Computed values

| Formula | Symmetry | Case | Method | Remark | Result |
|---|---|---|---|---|---|
| α-cristobalite SiO2(101) with 4.9 single silanols per nm² | - | reaction O-Sn(NMe2)3* + H2O + H2O → O-Sn(NMe2)2(OH)* + HNMe2 + H2O (co-reactant's ligand exchange; following O-H* + Sn(NMe2)4 → O-Sn(NMe2)3* + HNMe2; the grafted Sn is bonded to one O of the surface), 1.63 nm² cell | r2SCAN+rVV10 | - | d(Sn-O) of the new bond, product 1.96 Å |
| melt-quenched amorphous InGaZnO4 (quench rate 270 K/ps) | - | O atom (bonded to 2 Ga and 1 Zn at 1.81 to 1.91 Å), non-defective cell, melt-quench realization 3 | LAK on r2SCAN geometries | such values missed their lab check; a learned potential made the glass | ¹⁷O quadrupolar coupling constant C_Q 4.38 MHz |
| single Cu adatom on Cu(100) with a 3:1 Cu:Ge mixed surface layer | - | - | transition-state theory on PBEsol with r2SCAN+rVV10's prefactor | not checked against measurements; the added element's arrangement is assumed; the prefactor is assumed, and may be tenfold off | site-exchange rate per path with a top-layer atom, 25 °C 3.4e+06 s⁻¹; site-exchange rate per path with a top-layer atom, 100 °C 5.7e+07 s⁻¹; site-exchange rate per path with a top-layer atom, 250 °C 1.4e+09 s⁻¹; site-exchange rate per path with a top-layer atom, 400 °C 8.3e+09 s⁻¹ |
| bare wurtzite ZnO(10-10) | - | ordered monolayer of the thiol C4H10S (R-SH → RS* + H*, R = butyl, H* on a surface anion), 3.98 molecules/nm², 2 per cell | rev-vdW-DF2 | - | n(gauche) for the tail bonds 0 per cell; mean molecule–substrate bond count 1.5 per molecule; mean bonding distance between sulfur in the molecule and zinc in the surface 2.35 Å |
| amorphous indium gallium zinc oxide with an atomic ratio of In:Ga:Zn = 3:1:2 | - | Zn atom (bonded to 4 O; 3.76 Å from the defect) at an O vacancy holding one H (charge -1; as H on metal; the missing O was bonded to 1 In, 1 Ga and 2 Zn; nearest metals Zn at 1.9 Å, Ga at 1.9 Å, Zn at 2.4 Å, In at 3.2 Å and Ga at 3.4 Å) | DFT (r2SCAN) | not checked against measurements; a learned potential made the glass; it may ionize in a larger cell; metals trap two of the electrons, and in HSE06 such forms are almost never as stable as charge +1; without the cell's charged background, about 0.2 eV higher per unit of positive charge; with the core hole its sign may differ | initial-state ΔBE(Zn 1s) vs. the Zn mean in the defect-free film -0.04 eV; initial-state Zn 1s core-level shift (CLS) from the same atom's binding energy in the pristine structure 0.15 eV |
| gas-phase dissociative electron attachment e⁻ + HfMe4 → HfMe3 + CH3⁻ | - | - | ωB97M-V//ωB97X-D3(BJ) | not checked against measurements | thermochemical threshold at 0 K 3.53 eV |
| O vacancy near the amorphous Al2O3/amorphous In3GaZn2O8 interface | - | z = 1.2 Å into a-Al2O3 (z = 0 at interface 1), bonding neighbors: 3 Al | hybrid DFT (HSE06) | one site in one model; one charge is only metastable; this method missed its lab check | Fermi level above the amorphous In3GaZn2O8 VBM at which charge states +1 and 0 have equal formation energy 2.87 eV; trap depth below the conduction band of amorphous In3GaZn2O8, +1/0 transition -0.61 eV; Fermi level above the amorphous Al2O3 VBM at which charge states +1 and 0 have equal formation energy 2.76 eV; trap depth below the conduction band of amorphous Al2O3, +1/0 transition 2.68 eV |
| SrTiO3 (perovskite, 8 f.u. cell, 3 Sn in place of Ti) | - | P1, one SQS, σij = 0, pseudocubic frame with a ≤ b ≤ c | r2SCAN+rVV10 | this method missed its lab check; functionals disagree on how polar it is; the cell is polar, so this may be a frozen ferroelectric's response; omits the quantum motion that keeps real SrTiO3 non-polar | frequency of the soft mode polarized along a 94 1/cm; soft phonon frequency for polarization along b 91 1/cm; soft TO mode frequency for E ∥ c 141 1/cm; soft-mode fraction of the ionic dielectric constant along a 0.11; soft-mode fraction of the ionic dielectric tensor component ε_ion,bb 0.45; ratio of the soft-mode dielectric strength to the ionic permittivity along c 0.18 |
| zirconium (Zr) | No. 194 | bound vacancy–hydrogen pair | DFT (r2SCAN) | not checked against measurements | log₁₀ cv for 50% H trapping at 100 °C (cv in vacancies per host atom) -4.5; log₁₀ cv for 50% H trapping at 400 °C (cv in vacancies per host atom) -2.7; log₁₀ cv for 50% H trapping at 800 °C (cv in vacancies per host atom) -1.8 |
| an isolated pair of neutral Be and Mo atoms | - | lowest electronic state found | scalar-relativistic r2SCAN | - | highest occupied molecular orbital energy at a separation of 1.4 Å -5.17 eV; highest occupied molecular orbital energy at a separation of 1.5 Å -5.20 eV; highest occupied molecular orbital energy at a separation of 1.6 Å -4.61 eV; highest occupied molecular orbital energy at a separation of 1.8 Å -3.91 eV; highest occupied molecular orbital energy at a separation of 2 Å -4.11 eV; highest occupied molecular orbital energy at a separation of 2.2 Å -4.24 eV |
| amorphous indium gallium zinc oxide with an atomic ratio of In:Ga:Zn = 4:2:3 | - | In atom (with a share of the trapped electrons; neighbours O at 2.11, 2.18, 2.35, 2.42 and 2.43 Å; nearest metal Ga at 2.90 Å; 1.76 Å from the defect) at an O vacancy (charge 0; the missing O was bonded to 2 In and 1 Ga; nearest metals Ga at 1.6 Å, In at 1.8 Å, In at 1.9 Å, In at 3.1 Å and Ga at 3.3 Å) | LAK on r2SCAN geometries | such values missed their lab check, which had only other elements; a learned potential made the glass | ¹¹⁵In C_Q -222 MHz; asymmetry parameter η of the electric field gradient tensor 0.84 |
| vacancy of Sn in unsupported monolayer SnS in the puckered phase | - | - | hybrid DFT (HSE06) | an unsure charge correction; such values missed their lab check | ε(2+/0) − Ev 0.18 eV; Ec − ε(2+/0) 2.05 eV; position of the +2/0 defect transition level relative to E_vac -5.03 eV |
| W(110) (clean surface) | - | O atom (bonded to C, and to 3 W of the surface) of intact adsorbed acetone, adsorbed at a surface density of 0.88 × 10¹⁴ per cm² | RPBE ΔSCF on r2SCAN+rVV10 geometries | not checked against measurements | core-level O 1s binding-energy shift (relative to O bonded to C in gaseous acetone, after adding the adsorbate-free surface's work function) -1.19 eV |
| pre-reactive complex for gas-phase ligand exchange between SiH(CH3)3 and Al(CH3)3 to form Si(CH3)4 and AlH(CH3)2 | - | spin-zero state | PBE0-D3(BJ)//ωB97X-D3(BJ) | not checked against measurements | ΔH(298 K) relative to separated reactants -33.4 kJ/mol |
| hydroxylated (-111) surface of monoclinic HfO2 with 2.3 terminal OH/nm² and 2.3 bridging OH/nm² | - | band of the antisymmetric Hf-O stretch of O bonded to three Hf (mixed with the skeletal bend at Hf bonded to Cl and six O; one mode per cell) at the reacting site before the step O-H* + O-HfCl3* → (O)2HfCl2* + HCl (earlier: HfCl4 binds at O-H and loses Cl as HCl), 1.3 nm² supercell | r2SCAN+rVV10 | not checked against measurements | IIR per cell (E ⊥ surface) 85 km/mol |
| the reaction IrF6* + Al* → IrF5* + AlF* on Ir(111) | - | - | optB88-vdW//rev-vdW-DF2 | this method puts whole depositions too far uphill | reaction energy E_rxn, non-interacting separate adsorbates -3.03 eV |